First-principles data

WMoSn [I4/mmm], -1% biaxial strain in the (001) plane
functional: optB88-vdW
density of states within about 0.2 eV of the Fermi level: 0.334 states/eV per atom

NbOsAs [F-43m]
functional: r²SCAN
energy of formation: -0.4 eV/atom